DFT results

Compound, Case, Functional, Remark, Lower limit of log10 of the uptake rate on Cu(111) over that on SiOCH (150 °C), Lower limit of log10 of the uptake rate on Cu(111) over that on SiOCH (250 °C), Lower limit of log10 of the uptake rate on Cu(111) over that on SiOCH (350 °C), Upper limit of log10 of the uptake rate on Cu(111) over that on SiOCH (150 °C), Upper limit of log10 of the uptake rate on Cu(111) over that on SiOCH (250 °C), Upper limit of log10 of the uptake rate on Cu(111) over that on SiOCH (350 °C)
"uncovered Cu(111) compared with a SiOCH surrogate, methylated amorphous SiO2 carrying 2.8 Si-bound CH3 and 1.4 OH per nm²", "initial uptake of RuO4 after the inhibitor bis(dimethylamino)dimethylsilane (100 Pa; a full layer wherever it stays), precursor partial pressure 10 Pa", transition-state theory on optB88-vdW//r2SCAN+rVV10 (no better than guessing on published processes), "r2SCAN+rVV10 missed its lab check on sticking probabilities; first steps on ideal surfaces, not a film's selectivity; one patch of a glass that a learned potential made; the limits are for a further step that takes 1 s or no time; the slab may have a lower form; this approach missed its lab check on selectivity; uptake on Cu(111) may be too high; uptake on SiOCH may be too low", 0.1, 0.3, 0.6, 2.8, 5.5, 7.3